Computed values

[LDA] CdPt3 [Pm-3m, No. 221], biaxially strained by +1.6% in the (001) plane (remark: without LO-TO splitting): highest phonon wavenumber at q = 0 (without LO–TO splitting) = 198 cm-1
[PET-OMat-S (machine-learned potential)] CdHg4Se2Te3 [Imm2, No. 44], biaxially strained by +0.5% in the (010) plane (remark: without LO-TO splitting): highest phonon wavenumber at q = 0 (without LO–TO splitting) = 153 cm-1
[HSE] HgCdS2 [I-42d, No. 122], biaxially strained by +0.5% in the (100) plane (remark: without LO-TO splitting): highest phonon wavenumber at q = 0 (without LO–TO splitting) = 283 cm-1
[GGA-PBEsol] CrB-type VB, ε_[010] = -0.8%, uniaxial (remark: without LO-TO splitting): highest phonon wavenumber at q = 0 (without LO–TO splitting) = 799 cm-1
[MACE-MPA-0 (machine-learned potential)] Mn2PtFe3 [Cmmm, No. 65], using the Fe3PtPd2 cell parameters (remark: without LO-TO splitting): highest phonon wavenumber at q = 0 (without LO–TO splitting) = 209 cm-1
[GGA-PBEsol] Zn2Cd3Se3STe [Cm, No. 8], ε_[010] = +1%, uniaxial (remark: without LO-TO splitting): highest phonon wavenumber at q = 0 (without LO–TO splitting) = 299 cm-1
[HSE] BaRu2Sb2 [I4/mmm] (remark: without LO-TO splitting): highest phonon wavenumber at q = 0 (without LO–TO splitting) = 250 cm-1
[GGA-PBEsol] SnSrBa [F-43m, No. 216] (remark: without LO-TO splitting): highest phonon wavenumber at q = 0 (without LO–TO splitting) = 98 cm-1
[SevenNet-0 (machine-learned potential)] AgW7 [C2/m, No. 12] (remark: without LO-TO splitting): highest phonon wavenumber at q = 0 (without LO–TO splitting) = 194 cm-1
[HSE] Lu6Al2O [Fm-3m] (remark: without LO-TO splitting): highest phonon wavenumber at q = 0 (without LO–TO splitting) = 335 cm-1
[MACE-MPA-0 (machine-learned potential)] AlCu3Y2 [Cm, No. 8] (remark: without LO-TO splitting): highest phonon wavenumber at q = 0 (without LO–TO splitting) = 268 cm-1
[r²SCAN] Cu2BiLaO2Te2 [P4mm, No. 99], using the LaYCu2O2Te2 cell parameters (remark: without LO-TO splitting): highest phonon wavenumber at q = 0 (without LO–TO splitting) = 407 cm-1
[r²SCAN] Pt9Al2Sn [P-3m1] (remark: without LO-TO splitting): highest phonon wavenumber at q = 0 (without LO–TO splitting) = 235 cm-1
[PET-OMAD-S (machine-learned potential)] Y4As3Sb [Cmmm, No. 65] (remark: without LO-TO splitting): highest phonon wavenumber at q = 0 (without LO–TO splitting) = 205 cm-1
[GGA-PBEsol] GaHf4P [I422, No. 97] (remark: without LO-TO splitting): highest phonon wavenumber at q = 0 (without LO–TO splitting) = 292 cm-1
[HSE] W5V3 [P4/mmm, No. 123] (remark: without LO-TO splitting): highest phonon wavenumber at q = 0 (without LO–TO splitting) = 336 cm-1
[r²SCAN] HfSeH2 [Pmn21, No. 31] (remark: without LO-TO splitting): highest phonon wavenumber at q = 0 (without LO–TO splitting) = 1434 cm-1
[GGA-PBEsol] PbBa2GeO6 [P21, No. 4] (remark: without LO-TO splitting): highest phonon wavenumber at q = 0 (without LO–TO splitting) = 758 cm-1
[HSE] ScY2AgC [P4/mmm, No. 123] (remark: without LO-TO splitting): highest phonon wavenumber at q = 0 (without LO–TO splitting) = 446 cm-1
[HSE] AlInCu2S4 [I-42m, No. 121], ε_[001] = -3%, uniaxial (remark: without LO-TO splitting): highest phonon wavenumber at q = 0 (without LO–TO splitting) = 451 cm-1
[r²SCAN] InAl6Sb3As4 [C2/m], at 2 GPa (remark: without LO-TO splitting): highest phonon wavenumber at q = 0 (without LO–TO splitting) = 282 cm-1
[GGA-PBEsol] TiSnS4 [I-4] (remark: without LO-TO splitting): highest phonon wavenumber at q = 0 (without LO–TO splitting) = 420 cm-1
[r2SCAN+D3(BJ)-ATM] BiSc2NaO6 [R3, No. 146] (remark: without LO-TO splitting): highest phonon wavenumber at q = 0 (without LO–TO splitting) = 662 cm-1
[PET-OMat-S (machine-learned potential)] Zr2N [I41/amd, No. 141], biaxially strained by +3% in the (001) plane (remark: without LO-TO splitting): highest phonon wavenumber at q = 0 (without LO–TO splitting) = 531 cm-1